Simulation summary

Task: estimate the DFT (r2SCAN) result for tetragonal La-Cu-Au-Sn compound La₂Cu₄AuSn₃ [P-4m2].
Answer: gold 5d occupation number per atom 9.7, gold 5d band centre (filled states only, Fermi level at zero) -4.81 eV, tin 5s occupation number per atom 1.4, tin 5s band centre (filled states only, Fermi level at zero) -7.72 eV, tin 5p occupation number per atom 3.2 and tin 5p band centre (filled states only, Fermi level at zero) -2.70 eV

Task: estimate the DFT (r2SCAN) result for NbPd15Zn4 [P4/mmm].
Answer: niobium 4d occupation number per atom 3.9, niobium 4d band centre (filled states only, Fermi level at zero) -3.21 eV, palladium 4d occupation number per atom 9.4, palladium 4d band centre (filled states only, Fermi level at zero) -2.73 eV, zinc 3d occupation number per atom 10 and zinc 3d band centre (filled states only, Fermi level at zero) -6.95 eV

Q: What does DFT (r2SCAN) give for BaAu4In4 [P42/nmc]?
A: The barium 5p occupation number per atom is 6.0, the barium 5p band centre (filled states only, Fermi level at zero) is -14.24 eV, the gold 5d occupation number per atom is 9.6, the gold 5d band centre (filled states only, Fermi level at zero) is -4.85 eV, the indium 5s occupation number per atom is 1.3 and the indium 5s band centre (filled states only, Fermi level at zero) is -5.53 eV.

Q: What does DFT (r2SCAN) give for tetragonal scandium rhodium platinum boride (ScRh₂PtB) [P4/mmm]?
A: The scandium 3d occupation number per atom is 1.6, the scandium 3d band centre (filled states only, Fermi level at zero) is -3.02 eV, the rhodium 4d occupation number per atom is 8.4, the rhodium 4d band centre (filled states only, Fermi level at zero) is -2.90 eV, the platinum 5d occupation number per atom is 8.9 and the platinum 5d band centre (filled states only, Fermi level at zero) is -4.31 eV.